DFT results

r²SCAN+rVV10 run on SbCl₃ on the bare copper (111) surface, 1.14 intact molecules per nm² (remark: at best metastable, as a reacted form is lower in r2SCAN+rVV10) finished: adsorbate charge state from Bader charge analysis (net charge, electron gain negative) = -0.18 e, work function change upon adsorption = 0.34 eV
PBE0-D3(BJ)/SMD//B3LYP-D4 run on aqueous-phase Si–N bond cleavage by H2O in the silicon nitride model cluster Si(NH₂)₂F-NHSiH₃, associative reaction in pure water with 6 more waters included explicitly (remark: this method missed its lab check) finished: ΔG of adduct intermediate IM4 with respect to the separate reactants at 25 °C = 13.0 kJ/mol, ΔG of the fifth intermediate (adduct) vs. separated reactants at 25 °C = 3.3 kJ/mol, free energy of the sixth transition state (Si-N bond breaking) relative to the isolated reactants at 25 °C = 11.3 kJ/mol, G(product complex) − G(separated reactants) at 25 °C = -50.2 kJ/mol
r²SCAN-D4//ωB97X-D3(BJ) run on gas-phase dissociation HfCl2(NEt2) → HfCl2 + NEt2 (remark: not checked against measurements) finished: 0 K bond dissociation energy = 4.12 eV
binary-encounter-Bethe (BEB) theory on Hartree-Fock orbitals with an ωB97M-V threshold run on gaseous Ti(SiH3)(OMe)3, name: trimethoxo(silyl)titanium (remark: not checked against measurements; Hartree-Fock's electronic state may differ from DFT's) finished: rate coefficient for ionization by electron impact (Maxwell–Boltzmann distribution, k_BT_e = 2 eV) = 4.9e-16 m³/s, rate coefficient for ionization by electron impact (Maxwell–Boltzmann distribution, k_BT_e = 3 eV) = 3.7e-15 m³/s, rate coefficient for ionization by electron impact (Maxwell–Boltzmann distribution, k_BT_e = 5 eV) = 2.4e-14 m³/s, rate coefficient for ionization by electron impact (Maxwell–Boltzmann distribution, k_BT_e = 10 eV) = 1.3e-13 m³/s
DFT (PBEsol) run on Re impurity in the Σ5 (001) twist GB of bcc Mo, A = 0.99 nm² per solute (remark: only its sign in r2SCAN was checked against measurements) finished: Δ(2γ_int) per solute atom in the Rice-Wang model, solute in the as-cleaved position (negative = embrittling) = 0.44 eV
rev-vdW-DF2 run on loss of one I atom from adsorbed SiFI₂ to the surface, forming SiFI* and I*, on Si-terminated Mo₃Si(110) (remark: this method missed its lab check) finished: ETS − EIS, with the adsorbed reactant as initial state = 0.22 eV
HSE06 on r²SCAN geometries run on In-Ga-Zn oxide (amorphous, 3:1:1 metal atomic ratio), O atom (bonded to 4 In; 3.08 Å from the defect) at an O vacancy (charge 0; the missing O was bonded to 1 In and 2 Ga; nearest metals Ga at 1.6 Å, In at 1.7 Å, Ga at 2.4 Å, Zn at 2.6 Å and In at 3.4 Å) (remark: such values missed their lab check; a learned potential made the glass) finished: C_Q(¹⁷O) = 2.24 MHz
HSE06 hybrid DFT run on cubic LiRuIn₂ in #225, relaxed using the r2SCAN functional finished: areal ballistic conductance for transport normal to the (001) plane = 0.783 ×10¹⁵ S/m², areal ballistic conductance for transport normal to the (110) plane = 0.768 ×10¹⁵ S/m², areal ballistic conductance for transport normal to the (111) plane = 0.755 ×10¹⁵ S/m²
harmonic transition-state theory on optB88-vdW//rev-vdW-DF2 run on Ti(NH₂)Cl₄* dissociation into TiCl₄* and NH₂* on the N/Ti-terminated TiN(100) surface (remark: the same calculation in rev-vdW-DF2 missed its lab check on barriers) finished: lg(k_fwd/s⁻¹) at 200 °C = 1.2, lg(k_fwd/s⁻¹) at 300 °C = 3.2, lg(k_fwd/s⁻¹) at 400 °C = 4.7, log₁₀(k_−1/s⁻¹), reverse step, per site with θ = 1 for each reacting adsorbate, T = 300 °C = 2.2
ωB97X-D3(BJ) run on gaseous SiMe(CF3), name: methyl(trifluoromethyl)silicon finished: net atomic charge of silicon in the Hirshfeld scheme = 0.28 e, Hirshfeld (stockholder) charge of the coordinated methyl group = -0.08 e, Hirshfeld charge on the CF₃ group = -0.20 e
DFT-LDA run on defective monoclinic ZrO₂ (P21/c) containing non-charge-compensated O vacancies, 1.56% of O sites, pseudomorphic to the polar phase's (111) plane biaxially strained by +2%, adopting its own minimum-energy orientation, Zr₃₂O₆₃ cell (remark: not checked against measurements) finished: average clamped static dielectric constant = 21.0, clamped out-of-plane static dielectric constant, long axis tilted ~55° and 2-fold axis ~55° from the film normal, the normal lying within the obtuse angle = 21.5, ε∞ (mean) = 5.72, lowest principal static dielectric constant at constant strain = 17.7, ε2^S (static, ε1^S ≤ ε2^S ≤ ε3^S, principal values) = 22.1, largest eigenvalue of the static dielectric tensor at fixed strain = 23.1
DFT-LDA run on TiO₂ in its anatase form, (101) film, -2% epitaxial strain, C2/m phase, ideal anatase axes (remark: the same calculation in r2SCAN+rVV10 missed its lab check; r2SCAN+rVV10 missed a lab check of how strain shifts anatase's soft mode) finished: frequency of the soft mode polarized along a = 214 1/cm, ω_soft (E ∥ b) = 274 1/cm, soft phonon frequency for polarization along c = 362 1/cm, soft-mode fraction of the ionic dielectric tensor component ε_ion,aa = 0.80, fractional soft-mode contribution to ε_ion along b = 0.61, Δε_soft/ε_ion along c = 0.96